crystal & system & method & remark & result \\
\hline
N2 as a molecular interstitial in an amorphous oxide with cation composition In:Zn = 5:1 & at a site beside a void where it rests at charge 0 as an N2 molecule, with N bonded to In at 2.53 Å, and N bonded to In at 2.57 Å, Fermi level at the conduction band minimum, against N2 gas & DD-PBE0 & a learned potential made the glass; not checked against measurements; without dispersion; one site in one model; includes a lasting rearrangement of the glass & energy of formation for charge state 0 1.41 eV \\
Sc_Al + V_N complex at the (10-10)-plane 180° domain wall in wurtzite AlN & {10-10} inversion domain boundary, IDB* structure, charge state q = +1, defect at (0.333, 0.667, 0) and (-0.333, 0.333, 0) in fractions of the nonpolar parent cell, defect coverage one per 93 Å² & HSE06 on r²SCAN+rVV10 geometries & not checked against measurements; uncorrected for its images' field, which can attract the wall & E_b to the domain wall (positive if attractive) 0.311 eV; abs(E_domain 1 − E_domain 2) of the defect 0.000 eV \\
α-cristobalite SiO2(101) surface with 4.9 single silanol groups per nm² & band of the antisymmetric Si-H stretch of SiH2 bonded to I and O (one mode per cell) at the reacting site after the step O-H* + SiH2I2 → O-SiH2I* + HI, cell area 1.6 nm² & r²SCAN+rVV10 & not checked against measurements; the product may have lower forms & I_IR per cell (E ⊥ surface) 11 km/mol \\
amorphous indium gallium zinc oxide (In:Ga:Zn = 1:3:6 in atomic ratio) with interstitial hydrogen & average for 6 sites where 1 In and 2 Zn surround the hydroxyl oxygen, Fermi energy at the conduction band edge, chemical potential set by ½H2 & hybrid DFT (HSE06) & a learned potential made the glass; not checked against measurements & energy of formation for charge state +1 -0.49 eV \\